Computed values

According to RPBE, a Si dangling bond (backed by three Si) near the interface of HfO2 on Si(001) (0.6 Å into the Si from interface 1, the upper (001) face of Si against HfO2, total charge 0, reaction: Si-H + NH3 → Si-NH2 + H2) (remark: one path at one site in one model; the bonds that change differ from those named; not checked against measurements) has a reactant-state energy measured from the neutral passivated site and a gas-phase NH$_3$ molecule at infinite separation of 1.54 eV, an energy of the activated complex (ref. charge-neutral passivated site alone and free NH$_3$) of 1.90 eV and a final-state energy relative to the isolated neutral passivated site and gas-phase NH$_3$ of 1.41 eV.